{"formula": "4H-SiC", "sg": "P63mc", "case": "interstitial Ir, 4H polytype, charge +2, spin 1/2, about Cs symmetry", "xc": "PBEsol on HSE06 geometries", "remark": "this charge is never the stable one; sensitive to the k-mesh", "integrated spin density summed over all C sites [electrons]": 0.31, "integrated spin density summed over all Ir sites [electrons]": 0.37, "integrated spin density summed over all Si sites [electrons]": 0.33}